Calculated properties

Compound  Symmetry  Theory  Result
Cs2FHg  C2/m, No. 12  r²SCAN+rVV10  formation energy per atom -1.5 eV/atom
LiRbS3Ti  C2/c, No. 15  DFT (r2SCAN)  rubidium 4p occupation number per atom 6.0; occupied Rb 4p band center relative to the valence band maximum -10.03 eV; titanium 3d occupation number per atom 2.6; sulfur 3p occupation number per atom 4.9; occupied S 3p band center relative to the valence band maximum -1.92 eV
GaRh2Zn  Pmma, No. 51  DFT (r2SCAN)  ε_2 at 3 eV excluding the intraband (Drude) term 12; ε_2 at 5 eV excluding the intraband (Drude) term 4.4
GeNi4Sn3Sr2  P-4m2, No. 115  DFT (r2SCAN)  abs. cross section per particle volume (small sphere in water, 400–700 nm) 29 μm²/μm³; abs. cross section per particle volume (small sphere in water, 700–1350 nm) 6.0 μm²/μm³
Fe2NiAl  F-43m  DFT (r2SCAN)  intraband plasma frequency 5.61 eV; rms Fermi velocity ⟨v_F²⟩^(1/2) 6.69 ×10⁵ m/s; bulk resistivity × electron mean free path 12.2 ×10⁻¹⁶ Ω m²; degree of transport spin polarisation 97 %
Fe4TiZr  P-3m1, No. 164  DFT (r2SCAN)  zirconium 4d occupation number per atom 3.2; mean energy of the filled zirconium 4d states measured from the Fermi level -2.40 eV; titanium 3d occupation number per atom 2.9; mean energy of the filled titanium 3d states measured from the Fermi level -1.97 eV; iron 3d occupation number per atom 6.8; mean energy of the filled iron 3d states measured from the Fermi level -2.63 eV
CaCu2Mg2Sn2  R-3m, No. 166  DFT (r2SCAN)  N_3d(E_F) of Ca in states/(eV·Ca atom) 0.31; N_3d(E_F) of Cu in states/(eV·Cu atom) 0.052; N_5s(E_F) of Sn in states/(eV·Sn atom) 0.007; N_5p(E_F) of Sn in states/(eV·Sn atom) 0.26
Cl4RbSb  P21/c, No. 14  r²SCAN+rVV10  electric field gradient V_zz at Rb 1.92 ×10²¹ V/m²; EFG asymmetry (Rb) 0.25; Rb quadrupolar coupling magnitude 6.21 MHz; highest ν_NQR(Rb) 3.14 MHz; electric field gradient V_zz at Sb -20.9 ×10²¹ V/m²; EFG asymmetry (Sb) 0.19